When In [P63/mmc] is calculated with SCAN, the calculated band-gap energy is 0.0 eV. When In (phase not stated) is measured, the band gap is 0 eV (a metal, no gap).
We ran r2SCAN on Cd2P3I (001) [C2/c] (7.4-Å-thick slab) and found that its avg. NN distance r_NN is 2.462 Å, its geometric slab thickness excluding atomic radii is 6.051 Å and its minimum interatomic distance is 2.177 Å.